First-principles data

[r2SCAN meta-GGA] ordered Ga0.75Al0.25P in P-43m, #215, Ta-on-Ga substitution (TaGa), an ordered alloy: Q_Bader(Ta), q = +2 = 1.76 e, Q_Bader(Ta), q = +1 = 1.61 e, Q_Bader(Ta), q = 0 = 1.42 e